Computed values

Within r2SCAN, Ga2Al4P5As [P3m1, no. 156] (-4.5% biaxial strain in the (0001) plane) is found to have a threshold energy for strong absorption (10 per micrometer) of 3.522 eV, an optical reflectance for 589 nm light of 26.92 %, a 589 nm refractive index of 3.157, an extinction coefficient k at 589 nm of 0.000, a 193 nm refractive index of 1.823 and an extinction coefficient k at 193 nm of 2.991. Within TASK, Y5Ga3N8 [C222, no. 21] is found to have a threshold energy for strong absorption (10 per micrometer) of 3.104 eV, an optical reflectance for 589 nm light of 23.31 %, a 589 nm refractive index of 2.867, an extinction coefficient k at 589 nm of 0.018, a 193 nm refractive index of 2.449 and an extinction coefficient k at 193 nm of 1.248. ZnSiO3 [Pnma, no. 62] was studied in r2SCAN+D3(BJ), where its threshold energy for strong absorption (10 per micrometer) equals 6.280 eV, its optical reflectance for 589 nm light equals 9.706 %, its 589 nm refractive index equals 1.905, its extinction coefficient k at 589 nm equals 0.000, its 193 nm refractive index equals 2.224 and its extinction coefficient k at 193 nm equals 0.172. As measured, ZnSiO3 (amorphous) has a refractive index of 1.65 (at 589 nm). Within HSE06, In2AlBN4 [Amm2] is found to have a threshold energy for strong absorption (10 per micrometer) of 3.113 eV, an optical reflectance for 589 nm light of 21.12 %, a 589 nm refractive index of 2.689, an extinction coefficient k at 589 nm of 0.165, a 193 nm refractive index of 2.500 and an extinction coefficient k at 193 nm of 1.067.